Simulation summary

Formula; System; Functional; Remark; ⁶⁹Ga principal hyperfine coupling constant (smallest in magnitude) [MHz]; ⁶⁹Ga principal hyperfine coupling constant (second largest in magnitude) [MHz]; Principal value of A(⁶⁹Ga) with the greatest magnitude [MHz]
GaN; substitutional sodium on the gallium site, charge 0, spin 1, about Cs symmetry, nucleus: Ga with 4 N at 1.93 to 1.96 Å, 1.96 Å from the atom with the most spin, mean of 2 alike; HSE06; the isotropic part lacks core polarization; -43.8; -46.7; -48.4